DD-PBE0 on HSE06 geometries predicts that substitutional Mn in cubic carbon (Fd-3m) (charge +1, spin 1, about C3v symmetry, nucleus: C with 4 C at 1.51 to 1.55 Å, 2.56 Å from the atom with the most spin, mean of 12 alike) has an isotropic ¹³C hyperfine coupling constant of 10.7 MHz, a ¹³C anisotropic hyperfine parameter b (A∥ = a + 2b) of 1.72 MHz and a spin density integrated over the atom's Voronoi cell of 0.014 electrons.